Computed values

Gd2Ni2O5 (Pna21, #33) was studied in r²SCAN+U, where its calculated density equals 7.11 g/cm3.
Within r²SCAN+U, CaFe8In4V2O24 (C2, #5) is found to have a formation energy from the elements of -1.77 eV atom⁻¹.
Within DFT (r2SCAN), Sc2Au4ZnAl (P-3m1, #164) is found to have an average volume per atom of 18.2 Å³/atom.
Cs10MoAs14O3SI2 (P1, #1) was studied in r²SCAN+rVV10, where its bulk modulus K equals 10 GPa.
Within a learned potential, Reuss's bound at 300 K, on a structure that the potential relaxed and DFT didn't, Y2Rh3AuHg2 (Pmmm, #47) is found to have a bulk modulus in the Reuss approximation at 300 K computed with a machine-learned force field of 130.9 GPa.
Within r²SCAN+rVV10, RbZnSb (P-6m2, #187) is found to have an average volume per atom of 32.9 Å³/atom.
Within diffusion Monte Carlo on cohesion (with LDA's fixed nodes), β-TeO3 is found to have a DMC cohesive energy of 3.25 eV atom⁻¹.
Within r²SCAN, without spin-orbit coupling, over all directions, CaCl2 (Fm-3m, #225) is found to have an average electron effective mass of 0.83 m0.